First-principles data

* tetragonal BaLa2MgO5 (I4/mcm, No. 140): G0W0 with the Bethe-Salpeter equation (from r2SCAN) calculated Eg^opt (G0W0+BSE) 5.30 eV, lowest G₀W₀-BSE excitation energy at Q = 0 5.31 eV, calculated excitonic binding energy entering the optical bandgap 0.52 eV
* orthorhombic O10Sr4Zr3 (Pbca, No. 61): G0W0 with the Bethe-Salpeter equation (from r2SCAN) calculated Eg^opt (G0W0+BSE) 5.38 eV, lowest G₀W₀-BSE excitation energy at Q = 0 5.44 eV, calculated excitonic binding energy entering the optical bandgap 0.55 eV
* rhombohedral Al4As4SeZn (R3m, No. 160): G0W0 with the Wannier-Mott model (from r2SCAN) (remark: estimated for the indirect exciton, with the direct one at 2.74 eV, and with the binding by the Wannier-Mott model) calculated Eg^opt (G0W0+BSE) 2.43 eV
* monoclinic titanium tetranitrate (P21/c, No. 14): G0W0 with the Bethe-Salpeter equation (from r2SCAN) calculated Eg^opt (G0W0+BSE) 3.47 eV, lowest G₀W₀-BSE excitation energy at Q = 0 3.48 eV, calculated excitonic binding energy entering the optical bandgap 2.63 eV